At the DFT (PBEsol) level, MgBa2F6(10-10) surface [P-3m1] (d_slab = 14.9 Å) shows an ionization potential of 5.89 eV.

At the r2SCAN+rVV10 level, the (110) surface of NbCoGe [F-43m] (18.0 Å film) shows an ionization potential of 4.39 eV.

According to r2SCAN+rVV10, CrRb2Cl4(100) surface [I4/mmm] (d_slab = 7.4 Å) has an ionization potential of 3.73 eV.

According to r2SCAN+rVV10, AlTl2NaF6(110) surface [Fm-3m] (d_slab = 8.8 Å) has an ionization potential of 7.04 eV.

According to PBEsol+D3(BJ), Hg2Cd2STe3(11-20) surface [R3m] (d_slab = 6.7 Å) has an ionization potential of 5.18 eV.

According to rMS-RPBEl, the (010) surface of GaAl3BAs5 [Imm2] (7.7 Å film) has an ionization potential of 4.93 eV.

According to HISS+SOC, a sheet of Hf3ZrSe6Te2 [Cm] (2 layers) has an ionization potential of 5.47 eV.

At the rVV10 level, a two-dimensional structure of ZrHfS2Se2 [P21/m] (4-layer) shows an ionization potential of 5.99 eV.

At the optB86b-vdW level, HgMgS2(100) surface [Pna21] (d_slab = 14.2 Å) shows an ionization potential of 6.13 eV.

According to vdW-DF2, Al5PAsSb3(010) surface [Imm2] (d_slab = 8.4 Å) has an ionization potential of 4.87 eV.

At the DFT (PBEsol) level, Li3Cs2Br5(010) surface [C2/m] (d_slab = 4.3 Å) shows an ionization potential of 6.54 eV.

At the HISS+SOC level, Hg2CdSeTe2(100) surface [Imm2] (d_slab = 4.5 Å) shows an ionization potential of 5.78 eV.

At the MS-B86bl level, a two-dimensional structure of SnHfSSe3 [Pm] (1-layer slab) shows an ionization potential of 5.96 eV.

According to DFT (PBEsol), the (11-20) surface of RbKCd2As2 [P-3m1] (9.0 Å film) has an ionization potential of 3.81 eV.

According to DFT (PBEsol), the (010) surface of K2BaCd2Te4 [C2/m] (9.2 Å film) has an ionization potential of 3.91 eV.

At the rVV10 level, a two-dimensional structure of InSb3S6 [Cmc21] (2-layer) shows an ionization potential of 6.04 eV.